Simulation summary

crystal, space group, case, functional, remark, result, experiment
Bi2O2Se, I4/mmm, "Bi-site In, site fraction 1/10", HSE, -, energy of substitution -0.28 eV, -
ordered Sn0.5Ge0.5O2, Pmmm, -, optB86b-vdW, -, calculated E_g^dir 1.037 eV, -
SnPb2CaTe4, P2/m, -, r²SCAN, -, polycrystalline shear modulus in the Voigt-Reuss-Hill approximation 25.36 GPa; polycrystalline Young's modulus (Hill) 63.33 GPa; ν_H 0.249; isotropic aggregate V_P 3.379 km/s; polycrystalline transverse sound velocity 1.954 km/s; elastic-constant Debye temperature T_D 199.6 K, -
TaTi (001), P4/nmm, film 12.9 angstroms in thickness, vdW-DF3-opt1, -, surface energy γ 1.74 J/m^2, -
InPt7, Fm-3m, "In-site Pb, site fraction 1/4", rev-vdW-DF2, doubtful: it includes the strain energy of another functional's geometry, energy of substitution 1.22 eV, -
NiC2N2S2, C2/m, "neutral N vacancy defect, cell size N_atoms = 42", rVV10, -, total magnetic moment per cell 9 μ_B; largest local spin magnetic moment μ_spin 1.332 μ_B, -
AgCo5Ti4, P4/mmm, -, PET-OMat-S (machine-learned potential), -, heat of formation -0.28 eV per atom, -
Nb2Ru3, I4/mmm, -, r²SCAN, -, calculated energy gap 0.00 eV, "Nb2Ru3 (phase not stated): band gap = 0 eV (a metal, no gap)"
TiCuGe (11-20), P63mc, film 4.1 angstroms in thickness, WC, doubtful: it includes the strain energy of another functional's geometry, surface energy γ 1.72 J/m^2, -
MoIr3, P63/mmc, "(0001) surface, 4.4 Å film", optB88-vdW, -, WF 4.90 eV, -
TaNb2W2Mo, -, "(100) film, about 10 Å thick (on the ordered crystal's own axes)", EV93, -, density of states N(E) averaged over approximately E_F ± 0.2 eV 1.244 states/eV per atom, -
PtRhLa2P2 (11-20), P-6m2, film 6.2 angstroms in thickness, HSE, doubtful: it includes the strain energy of another functional's geometry, surface energy γ 1.38 J/m^2, -
Ta4PtNi, P4/mcc, "(101) surface, 3.9 Å film", WC, -, WF 4.01 eV, -
WAg, Cmme, "(100) surface, 6.3 Å film", v2-sregTM, -, calculated energy gap 0.00 eV, -
Al4Ni5Zr, P4/mmm, "neutral Zr vacancy defect, cell size N_atoms = 40", HSE, -, density of states N(E) averaged over approximately E_F ± 0.4 eV 0.363 states/eV per atom, -
Zr6SiSb2, P-62m, "(10-10) surface, 6.5 Å film", optPBE-vdW, -, WF 3.88 eV, -
Ga2PtBa, R-3m, -, SevenNet-l3i5 (machine-learned potential), -, polycrystalline shear modulus in the Voigt-Reuss-Hill approximation 17.30 GPa; polycrystalline Young's modulus (Hill) 47.47 GPa; C11 112.5 GPa; C12 70.87 GPa; C13 33.23 GPa; C33 80.26 GPa, -
LaLi2NaP2 (11-20), P-3m1, film 10.7 angstroms in thickness, MS0, doubtful: it includes the strain energy of another functional's geometry, surface energy γ 0.92 J/m^2, -
PtV2Si2 (100), P4/mbm, film 12.4 angstroms in thickness, HSE, -, net magnetic moment μ 0.62 μ_B/atom, -
RuLaSi2 (010), P21/m, film 4.1 angstroms in thickness, vdW-DF2, -, WF 3.70 eV, -
Ta3Nb2TiC6, P1, "neutral Ta vacancy (site 3 of 3), 24-atom cell", GGA-PBEsol, doubtful: it relaxed to a cell whose proportions differ from the given one's by over 8%, density of states N(E) averaged over approximately E_F ± 0.4 eV 0.283 states/eV per atom, -
Co2Ti2Y, I4/mmm, -, HSE, doubtful: it includes the strain energy of another functional's geometry, heat of formation -0.03 eV per atom, -
NiSr2SbO6, Fm-3m, -, r²SCAN, -, ν_H 0.248; isotropic aggregate V_P 6.964 km/s; polycrystalline transverse sound velocity 4.031 km/s; elastic-constant Debye temperature T_D 581.8 K, -
Mg3Si2, P4/mbm, -, PET-OMAD-S (machine-learned potential), -, C44 24.51 GPa; ν_H 0.287; isotropic aggregate V_P 6.586 km/s; polycrystalline transverse sound velocity 3.598 km/s; elastic-constant Debye temperature T_D 448.5 K, -